{"formula": "InGa2Al2P5", "sg": "R3m, No. 160", "case": "-3% biaxial strain in the (11-20) plane", "xc": "PBE", "hole effective mass (harmonic mean over directions) [m0]": 0.308, "energy relative to the unstrained structure [meV atom⁻¹]": 19.92, "mean in-plane stress σ∥ (positive = tensile) [GPa]": -5.023}
{"formula": "rock salt potassium bromide", "sg": "Fm-3m, No. 225", "case": "at 1 GPa", "xc": "PBE+D3", "hole effective mass (harmonic mean over directions) [m0]": 1.306}